First-principles data

Crystal  Theory  Remark  Result
amorphous Si0.81Zr0.1B0.09O1.521N0.29  r2SCAN with HSE06's shift  a learned potential made the glass  theoretical Tauc-plot optical bandgap 5.22 eV; optical constant n at 633 nm 1.607
AlSiLaOxNy glass (Al:Si:La = 50:38:12, O:N = 88:12)  HSE06 hybrid DFT  a learned potential made the glass  theoretical band gap including tail states 4.55 eV